First-principles data

crystal & space group & method & result \\
\hline
SrMgTe$_{2}$ & R$\bar{3}$m & r2SCAN+rVV10 & crystallographic density D$_{x}$ 4.88 g/cc; formation energy with respect to competing phases 57 meV/atom; cohesive energy per atom 3.67 eV/atom \\
KCuHfS$_{3}$ & Cmcm & r2SCAN & formation energy from the elements -1.48 eV/atom \\
Z phase (CrNbN) & - & r2SCAN & computed E$_{gap}$ 0.00 eV \\
GaAl4N5 & P21 & r2SCAN+rVV10 & computed E$_{gap}$ 4.31 eV \\
Ga$_{4}$SeS$_{3}$ & P$\bar{3}$m1 & HSE06 & computed E$_{gap}$ 2.77 eV \\
Ti$_{4}$Pb$_{2}$C$_{3}$ & R$\bar{3}$m & r2SCAN & modulus of elasticity in shear 52 GPa; Young modulus 131 GPa \\
Sc$_{2}$Hf$_{3}$CN$_{4}$ & Cmcm & r2SCAN & crystallographic density D$_{x}$ 9.85 g/cc; formation energy with respect to competing phases 29 meV/atom; cohesive energy per atom 7.29 eV/atom; density of states at the Fermi energy 0.19 per eV per atom \\
Sr$_{5}$Ir$_{4}$As$_{4}$Br$_{2}$F$_{4}$ (001) & P4/nmm & r2SCAN+rVV10 & surface energy γ 0.20 J m⁻² \\